Formula & Space group & Case & Theory & Remark & Result \\
\hline
the aqueous cleavage of the Si-O bond of SiF3-OB(OH)2 (a cluster model of borosilicate glass) by acid hydrolysis with H3O⁺ & - & 3 further explicit waters, etchant at 1 mol/L, associative path & ωB97M-V/SMD//B3LYP-D4 & this method missed its lab check; no saddle was found, so a constrained structure stands in for it; probably too high, as the hydronium must stay beside the bond & ΔG$_{TS1}$ relative to the sum of the isolated reactants (Si–O bond making, T = 25 °C) 44.8 kJ/mol \\
Fe_Ga at the 180° domain wall parallel to (10$\bar{1}$0) in hexagonal wurtzite GaN & - & zigzag-type IDB*, defect charge state 0, defect coverage of one per 99 Å² of wall, planar wall displacement & r2SCAN+rVV10 & not checked against measurements & barrier to the wall stepping through the defect in the more favourable direction 3.242 eV; energy barrier for the domain wall to step through the defect in the harder direction 3.308 eV; overall activation energy for the domain wall to cross the defect, easier direction 3.512 eV; overall energy barrier for the domain wall to pass the defect, harder direction 3.517 eV; DW migration barrier, defect-free, same wall area 3.439 eV \\
c-silicon & - & (Zn$_\text{Si}$ + Zn$_\text{Si}$) complex, charge -1, spin 1/2, about C2h symmetry, nucleus: Zn with 3 Si at 2.33 to 2.38 Å and 1 Zn at 2.87 Å, part of the defect, 2.38 Å from the atom with the most spin, mean of 2 alike & hybrid DFT (HSE06) & probably depends on the cell's size; the isotropic part lacks core polarization & zinc-67 hyperfine interaction along the principal axis of weakest coupling -3.24 MHz; zinc-67 hyperfine interaction along the principal axis of intermediate coupling strength -19.7 MHz; ⁶⁷Zn A-tensor principal value (largest by magnitude) -23.2 MHz \\
H2O adsorbed on Mo(110) precovered with 10.7 F per nm² & - & 1.12 nm² cell & RPBE//rev-vdW-DF2 & the same calculation in rev-vdW-DF2 missed its lab check on clean surfaces; the layer has a lower arrangement that the search missed & surface binding energy of the adsorbate, E$_{b}$ (negative if bound) -0.42 eV; shift in adsorption energy vs. the clean surface (positive if weaker) -0.13 eV \\
gas-phase dissociative ionization e⁻ + MoCl(NMe2) → MoCl + NMe2⁺ + 2 e⁻ & - & - & PBE0-D3(BJ)//ωB97X-D3(BJ) & not checked against measurements; a ground state's spin is unsure; the ion is taken intact, though it has a lower isomer & reaction threshold energy from thermochemistry at 0 K 11.61 eV \\
amorphous 1:4:1 indium-gallium-zinc oxide & - & O atom (bonded to 2 Ga and 1 Zn; 2.93 Å from the defect) at interstitial H (charge -1; as H on metal; nearest metals Ga at 1.6 Å, Ga at 2.5 Å, In at 2.7 Å, Ga at 2.9 Å and Ga at 3.4 Å) & LAK on r2SCAN geometries & such values missed their lab check; a learned potential made the glass; usually not the lowest form at this charge & ¹⁷O C_Q 4.90 MHz \\
germanium dangling bond with two Ge neighbors and one O neighbor, near the interface between Ge(001) and Al$_{2}$O$_{3}$ & - & 0.3 Å into the Ge from interface 2, the lower (001) face of Ge against Al2O3, total charge 0, reaction: Ge• + HF → Ge-F + H & DFT (r2SCAN) & one path at one site in one model; the released atom ends up bonded, not free; the start was held apart, and is no minimum; not checked against measurements & energy change from the isolated neutral dangling bond and gaseous HF to the initial state -0.01 eV \\
gaseous Mo(Me-amd)2⁺ & - & quartet, cation of: bis(N,N'-dimethylacetamidinato)molybdenum & ωB97M-V//ωB97X-D3(BJ) & the doublet is spin-contaminated, so the true gap may differ much & E$_{el}$(doublet) − E$_{el}$(quartet) 0.25 eV \\
(100)-oriented Cu$_{2}$O carrying 5.6 OH/nm² in bridge sites (simulating copper's native oxide) relative to an amorphous SiO$_{2}$ substrate carrying 4.1 OH/nm² & - & initial uptake of tetraisopropoxohafnium with no inhibitor, precursor gas at 10 Pa & transition-state theory on HSE06-D3(BJ)//r2SCAN+rVV10 (no better than guessing on published processes) & r2SCAN+rVV10 missed its lab check on sticking probabilities; first steps on ideal surfaces, not a film's selectivity; one patch of a glass that a learned potential made; the slab has a lower form; this approach missed its lab check on selectivity & base-10 logarithm of the oxidized-Cu-to-SiO$_{2}$ uptake rate ratio at 150 °C 0.0; base-10 logarithm of the oxidized-Cu-to-SiO$_{2}$ uptake rate ratio at 250 °C 0.0; base-10 logarithm of the oxidized-Cu-to-SiO$_{2}$ uptake rate ratio at 350 °C 0.0 \\
amorphous 2:1:2 indium-gallium-zinc oxide & - & Zn atom (bonded to 4 O; 2.05 Å from the defect) at an O vacancy (charge +2; the missing O was bonded to 2 In, 1 Ga and 1 Zn; nearest metals Zn at 2.0 Å, Ga at 2.4 Å, In at 2.4 Å, In at 2.4 Å and Zn at 3.2 Å) & HSE06 on r2SCAN geometries & such values missed their lab check; a learned potential made the glass; includes a lasting rearrangement of the glass & ⁶⁷Zn C_Q 31.0 MHz \\
the gas-phase silylation In(CH3)3 + SiH2Cl2 → In(SiHCl2)(CH3)2 + CH4 & - & - & PBE0-D3(BJ)//ωB97X-D3(BJ) & not checked against measurements & activation enthalpy at 298 K relative to the separated reactants on the singlet surface 119.4 kJ/mol \\
HZO & No. 7 & O$_\text{i}$ center, polar orthorhombic phase, Hf and Zr in alternate (001) planes, charge -1, spin 1/2, about C1 symmetry, nucleus: Hf with 7 O at 2.06 to 2.22 Å, 2.07 Å from the atom with the most spin & PBEsol on HSE06 geometries & this charge is never the stable one; the isotropic part lacks core polarization & isotropic hyperfine coupling constant of ¹⁷⁷Hf -7.28 MHz; dipolar ¹⁷⁷Hf hyperfine coupling constant T (A∥ = a$_{iso}$ + 2T) -0.33 MHz \\
α-cristobalite SiO$_{2}$(101) surface with a single-silanol density of 4.9 nm⁻² & - & reaction O-AlMe2* + H2O → O-AlMe(OH)* + CH4 (co-reactant's ligand exchange; following O-H* + AlMe3 → O-AlMe2* + CH4; the grafted Al is bonded to one O and one OH of the surface), in-plane supercell area 1.63 nm² & r2SCAN+rVV10 & not checked against measurements; includes a rearrangement after desorption & E$_{des}$ of the gaseous product -0.32 eV \\
amorphous gallium-zinc oxide (1:2 Ga:Zn) & - & Ga atom (bonded to 4 O at 1.78 to 1.88 Å), quenched structure 2, no defects & r2SCAN with semicore states & such values missed their lab check; a learned potential made the glass & ⁷¹Ga quadrupolar coupling constant C_Q 28.8 MHz \\
pristine Cu(100) & - & reaction HfCl4 → HfCl3* + Cl* at a full inhibitor layer of (dimethylamino)trimethylsilane (bound by SiMe3(NMe2) → SiC5H14N* + ½ H2; 2.0 per nm²), less one molecule per cell,, in-plane cell area 1.01 nm² & optB88-vdW//r2SCAN+rVV10 & not checked against measurements & E$_{TS}$ relative to the separated reactants -1.19 eV; activation barrier relative to the adsorbed state 0.28 eV; increase in TS energy caused by the inhibitor, relative to the uninhibited surface, each at its best site -0.35 eV; reaction energy from the separated reactants to the adsorbed products -1.22 eV \\
gas-phase dissociation AlH(NMe3) → AlH + NMe3 & - & - & r2SCAN-D4//ωB97X-D3(BJ) & not checked against measurements & BDE(0 K) 0.79 eV \\
non-crystalline SiC hydrogenated to 42 at.% H (cell formula Si$_{40}$C$_{44}$H$_{60}$) & - & reaction Si-CH3 + H2O → Si-OH + CH4 of one molecule with one Si-CH3 bond, at one 1.88 Å bond picked as typical, with the attacked Si bonded to 4 C, and the leaving C to 3 H and 1 Si at angles of 106°, 108° and 120° to the bond, in the product & r2SCAN+rVV10 & the glass is a bond-switching model & Bader charge on the attacked Si atom 2.92 e; atoms-in-molecules (AIM) net charge of the molecule's oxygen -1.45 e \\
pristine W(110) & - & reaction HfI4 → HfI3* + I*, 10 Pa gas pressure, 1.13 nm² cell & transition-state theory on rev-vdW-DF2//r2SCAN+rVV10 & this method missed its lab check on sticking probabilities; other bonds change too; the product can fall back, so it assumes a further step that takes 1 s & lg(r$_{net}$ / s⁻¹) per site, competing pathways excluded, T = 150 °C 0.2; lg(r$_{net}$ / s⁻¹) per site, competing pathways excluded, T = 250 °C 0.1; lg(r$_{net}$ / s⁻¹) per site, competing pathways excluded, T = 350 °C 0.1; lg(r$_{net}$ / s⁻¹) per site, competing pathways excluded, T = 450 °C 0.1 \\
vapor-phase oxidative addition (OA) step Ni(CO)$_{3}$ + SiH$_{2}$Cl$_{2}$ → Ni(SiH$_{2}$Cl)Cl(CO)$_{3}$ & - & - & CCSD(T)//ωB97X-D3(BJ) & the same calculation in ωB97M-V missed its lab check on activation energies; a large T1 diagnostic; its basis overbinds saddles with such heavy atoms, so the barrier is probably too low & activation enthalpy at 298 K relative to the separated reactants on the singlet surface 92.4 kJ/mol \\
bare RuAl(110) & - & C atom (bonded to 3 H and N) of intact adsorbed MeNH2, coverage 1.00 per nm² & PBEsol ΔSCF on r2SCAN+rVV10 geometries & not checked against measurements & core-level C 1s binding-energy shift (relative to C bonded to 3 H and N in gaseous MeNH2, after adding the adsorbate-free surface's work function) -0.90 eV \\
porous organosilicate glass (SiCOH) with two methyl groups to three Si (modelled as Si27C18O45H54) & - & reaction Si-CH3 + HF → Si-F + CH4 of one molecule with one Si-CH3 bond, at one 1.84 Å bond picked for a low product, with the attacked Si bonded to 3 O and 1 C, and the leaving C to 3 H and 1 Si at angles of 109°, 111° and 113° to the bond & r2SCAN+rVV10 & this method missed its lab check on reaction energies; the glass is a bond-switching model & Gibbs energy of reaction Δ$_{r}$G (25 °C, by-product as a free gas, all partial pressures 1 bar) -1.66 eV; Gibbs energy of reaction Δ$_{r}$G (400 °C, by-product as a free gas, all partial pressures 1 bar) -1.61 eV; Gibbs energy of reaction Δ$_{r}$G (900 °C, by-product as a free gas, all partial pressures 1 bar) -1.50 eV \\
the reaction SiF4* → SiF3* + F* on Si-terminated C54-TiSi2(111) & - & - & rev-vdW-DF2 & not checked against measurements & ΔE of reaction with adsorbates at infinite separation -0.14 eV \\
gas-phase dissociative electron attachment e⁻ + SiMe2(OiPr) → SiMe2⁻ + OiPr & - & - & CCSD(T)//ωB97X-D3(BJ) & not checked against measurements & reaction threshold energy from thermochemistry at 0 K 3.42 eV \\
Ir atom dissolved interstitially in amorphous Ru$_{37}$Ta$_{37}$N$_{26}$ & - & atom relaxed after insertion at the largest voids, unweighted mean over sites & DFT (r2SCAN) & a learned potential made the glass & Q$_{B}$(Ir), relaxed site -1.11 e; QTAIM atomic volume of Ir at the equilibrium position 19.9 Å^3; magnetic moment of Ir at rest (not at a saddle point) 0.0 Bohr magnetons; d$_{min}$(Ir–X) at rest, X = any neighbouring atom 2.33 Å \\